Computed values

MoOCl₄ on the (110) surface of molybdenum precovered with 10.7 CO species per nm², cell cross-section 1.12 nm^2
functional: RPBE//rev-vdW-DF2
remark: a rough estimate, and no saddle; the path's top lies elsewhere
adlayer penetration energy, referenced to the gas-phase molecule: 2.53 eV

Si₃H₈ on NiSi(111) (Ni/Si termination) precovered by N,N′-dimethylacetamidinate at 1.9 per nm², 1.54 nm² cell, Me-amd: N,N'-dimethylacetamidinate
functional: rev-vdW-DF2
remark: the search may have missed a lower arrangement of the layer; a rough estimate, and no saddle
adlayer penetration energy, referenced to the gas-phase molecule: 0.27 eV